Computed values

formula, symmetry, case, theory, atomic volume [Å³/atom]
Ca2Au3Zn14, R-3m, -, r2SCAN meta-GGA, 17
LiPdRhF6 (lithium palladium rhodium fluoride), No. 163, -, GGA-PBE, 12
KRe2P2, I4/mmm, -, r2SCAN meta-GGA, 21
RbCuWS4, I-4, -, r2SCAN meta-GGA, 26
Zr5FeSb3 (zirconium iron antimonide), No. 193, -, r2SCAN meta-GGA, 21
B1 P2 Ta1 W2, No. 38, -, GGA-PBE, 14
CsKAgF6 (cesium potassium silver fluoride), No. 8, -, r2SCAN meta-GGA, 17
KAlS2 (potassium aluminum sulfide), No. 15, no spin, GGA-PBE, 28